## copper phosphide (CuP2) (P2_1/c)
r²SCAN results
shortest distance between two atoms: 2.197 Å

## magnesium zinc silicide (Mg2ZnSi2) (P2/c)
GGA-PBEsol results
shortest distance between two atoms: 2.389 Å

## TiO2(B)
GGA-PBE results
shortest distance between two atoms: 1.777 Å

## intermetallic PtCu2 (P2_1/m)
r²SCAN results
shortest distance between two atoms: 2.549 Å

## Bi2Sb2STe5 (Cm)
GGA-PBEsol results
shortest distance between two atoms: 2.610 Å

## H-LaBO3 (P2_1/m)
GGA-PBE results
shortest distance between two atoms: 1.380 Å

## NaSbO2 (C2/c)
r²SCAN results
shortest distance between two atoms: 1.979 Å

## Ga3AlN4 (Cm)
GGA-PBE results
shortest distance between two atoms: 1.910 Å

## AuIn4 (C2/m)
GGA-PBEsol results
shortest distance between two atoms: 2.801 Å

## moganite (SiO2)
r²SCAN results
shortest distance between two atoms: 1.611 Å

## barium antimonide (BaSb2) (C2/m)
GGA-PBE results
shortest distance between two atoms: 2.992 Å

## Sn4Ge3 (C2/m)
GGA-PBEsol results
shortest distance between two atoms: 2.801 Å